Simulation summary

Compound	Case	Theory	Remark	l = 0 component of the spin population in the atom's PAW augmentation sphere [electrons]	p-orbital spin population in the atom's PAW sphere [electrons]	d-orbital spin population in the atom's PAW sphere [electrons]
a-InGaZnO4 cooled at a rate of 3 × 10¹² K/s	In atom (neighbours O at 2.07, 2.11, 2.12, 2.16 and 2.19 Å; nearest metal Zn at 2.97 Å; 4.34 Å from the defect) at an O vacancy (charge +1; the missing O was bonded to 1 In, 1 Ga and 2 Zn; nearest metals Ga at 1.6 Å, In at 2.1 Å, Zn at 2.5 Å, Zn at 2.5 Å and Zn at 3.7 Å)	LAK on r2SCAN geometries	a learned potential made the glass; this form is never the stable one in HSE06	0.003	0.002	0.001